Computed values

We ran DFT-PBEsol on the (20-21) AgLi2 surface (P6/mmm, no. 191) and found that its electron work function is 3.09 eV.
We ran DFT-r2SCAN on the (10-1) surface of Ti5NbC6 (C2/m) and found that its electron work function is 4.20 eV.
When the (11-21) AgTe2 surface (P-3m1, no. 164) is calculated with r²SCAN+rVV10, the electron work function is 5.01 eV.
When the (10-10) surface of Au3Hg (P63/mmc) is calculated with DFT-r2SCAN, the electron work function is 4.82 eV.